Calculated properties

Within TPSS, In7Bi (P-6m2) is found to have a volume of 27.2 Å³ per atom.
Within PBE+U, NaLiCrO3 (P1) is found to have a net moment of 0.33 μB per atom.
InAlN2 (Cm) (+1.6% biaxial strain in the (001) plane, other dimensions held) was studied in DFT-PBEsol, where its energy relative to the unstrained cell equals 7.366 meV/atom and its mean in-plane stress, positive in tension equals 5.562 GPa.
NiHgPb4 (I422) was studied in rSCAN, where its volume equals 25.3 Å³ per atom.